We ran r²SCAN on SrCuGe (space group P-6m2) and found that its cell volume per atom is 23 Å3/atom.
When La2YGaC (space group P4/mmm) is calculated with r²SCAN, the cell volume per atom is 26 Å3/atom.
When LaY2In9 (space group P4/mmm) is calculated with r²SCAN, the cell volume per atom is 25 Å3/atom.
We ran r²SCAN on Y₂ScZrN₄ (space group No. 10) and found that its cell volume per atom is 13 Å3/atom.